Computed values

r2SCAN gives Y3Au3Sb4 (I-43d) a formation energy of -0.9 eV per atom.
r2SCAN gives Ca2YF7 (C2/c) a formation energy of -4.3 eV per atom.